Simulation summary

Al1 Ga1 Mn1 O4 (Cmcm), Al_Ga (q = 0) center, cell size N_atoms = 28 / r²SCAN (remark: not the ground state) / avg. 1NN radial relaxation around the defect (+ outward, − inward) -0.072 Å / maximum host-atom displacement 0.092 Å
Co4 In1 Se8 (F-43m), V_Co (q = 0) center, cell size N_atoms = 26 / LDA / density of states within about 0.4 eV of the Fermi energy 0.706 states/eV per atom
Co6 Ir1 Ni1 (P-6m2), V_Co (q = 0) center (site 2 of 2), 24-atom cell, chemical potentials of the pure elements / r2SCAN+rVV10 / energy of formation 2.02 eV
Heusler NbCo2Al(110) surface (Fm-3m), t_film = 4.2 Å / HSE12s / calculated VBM–CBM gap 0.00 eV
Ra2Si (Fm-3m), (111) surface, 9.3 Å film / HSE06 / conduction band minimum below the vacuum level 2.04 eV
In4PAs3 (Pm), neutral P-on-As antisite (site 3 of 3), 32-atom cell / r²SCAN / calculated maximum gap around the Fermi energy 0.358 eV / calculated energy gap between occupied and unoccupied states 0.358 eV
Ca2 Co1 Sn8 (P4/mmm), Sn_Ca (q = 0) center, 33-atom cell, chemical potentials of the pure elements / HSE06 (remark: doubtful: it includes the strain energy of another functional's geometry) / energy of formation 2.20 eV
Hf1 In1 Mg2 (P4/mmm), V_Mg (q = 0) center, cell size N_atoms = 32 / r²SCAN / avg. 1NN radial relaxation around the defect (+ outward, − inward) -0.033 Å / maximum host-atom displacement 0.119 Å
Mg1 Se1 Si1 Te3 Tl2 (Cm) / PET-OMat-S (machine-learned potential) / compression modulus 16 GPa
Al1 Ga1 Mg1 S2 Se2 (P1) / DD-RSH-CAM / calculated VBM–CBM gap 4.10 eV
InSnBi (P3m1), (11-20) surface, 8.5 Å film / HSE12s / vacuum work function 4.15 eV
Ni4 Sn2 Y1 Zn1(11-20) surface (R-3m), t_film = 10.5 Å / r2SCAN+rVV10 / surface energy γ 1.60 J/m²
C1 Ge1 Si8 (R3m) / PBEsol / density of states within about 0.2 eV of the Fermi energy 0.091 states/eV per atom
CdPd3O4 (Pm-3n), neutral Cd interstitial, 32-atom cell, from the pure elements / PBEsol / energy of formation 4.57 eV
Bi2 Fe4 O9 (Pbam), N_O center (site 3 of 4), 1/18 substitution / PBEsol (remark: not the ground state; doubtful: the cells may be in different spin or electronic states, so their differences needn't come from the stated change) / ΔE_sub 1.97 eV
tetragonal Pb3O4, Ge_Pb center (3-fold site), 1/12 substitution / AM05 (remark: doubtful: it includes the strain energy of another functional's geometry) / ΔE_sub 0.00 eV